Simulation summary

Calculations on the reaction Ru(CH2CHCHCH2)(PhEt)* → Ru(CH2CHCHCH)(PhEt)* + H* on Ru(0001) precovered with 7.5 NH per nm² (1.59 nm² cell, PhEt: ethylbenzene) with r²SCAN+rVV10//rev-vdW-DF2 (remark: the same calculation in rev-vdW-DF2 missed its lab check on clean surfaces' barriers) yield an activation barrier from the adsorbed reactant of 0.68 eV, an energy of the transition state relative to the gas-phase reactant of -0.90 eV and an energy of the transition state less that on the clean surface, both relative to the gas of 2.58 eV. With RPBE//rev-vdW-DF2, we obtain for breakdown of Mo(CO)2(NO) already adsorbed on molybdenum (321) into Mo(CO)(NO)* and CO* (remark: the saddle has no imaginary mode on a rigid slab) an activation barrier from the adsorbed reactant of 0.53 eV. Calculations on conversion of the ring species cyclo[CH<sub>2</sub>CH<sub>2</sub>CH<sub>2</sub>CH<sub>2</sub>CH]* to cyclo[CH<sub>2</sub>CH<sub>2</sub>CH<sub>2</sub>CHCH]* with release of H* onto Rh(211) with optB88-vdW//rev-vdW-DF2 (remark: the same calculation in rev-vdW-DF2 missed its lab check) yield an activation barrier from the adsorbed reactant of 0.07 eV.